Computed values

1. ordered Ca$_{0.5}$Sr$_{0.5}$S$_{0.5}$Te$_{0.5}$ (R3m, #160): PBEsol lowest optical phonon at the zone centre (negative if imaginary) 105.5 cm⁻¹, mean electronic relative permittivity 5.991, long-wavelength refractive index (mean over directions) 2.448, birefringence (extraordinary less ordinary index) -0.035
2. MgYAu$_2$Cd$_2$ (P-3m1, #164): r2SCAN density of states within about 0.2 eV of the Fermi level 0.442 states/eV per atom
3. ordered Cd$_{0.2}$Hg$_{0.4}$Zn$_{0.4}$Se (R3m, #160), (0001) biaxial strain, ε = +1.2%: PET-OMAD-S (machine-learned potential) lowest optical phonon at the zone centre (negative if imaginary) 18.74 cm⁻¹
4. SrRu2BGe2 (P4/mmm): HISS density of states within about 0.2 eV of the Fermi level 0.244 states/eV per atom
5. Al$_5$N$_2$As$_3$ (I-4m2, #119): PBEsol (remark: doubtful) static dielectric constant 14
6. W$_3$B$_2$ (P4/mbm, #127): HSE06 calculated band gap 0.0 eV
7. ZrTiC (Pmmn, #59): vdW-DF-cx density of states within about 0.2 eV of the Fermi level 0.699 states/eV per atom
8. CdO (I4/m), +2.4% uniaxial strain along [100]: PBEsol energy relative to the unstrained cell 1.666 meV/atom, uniaxial stress, positive in tension 1.259 GPa